Simulation summary

We ran HSE on B6NbSc2 [P6/mmm] (+1.8% shear strain between [11-20] and [1-100]) and found that its near-Fermi-level density of states (DOS, window half-width ≈ 0.2 eV) is 0.136 states/eV per atom.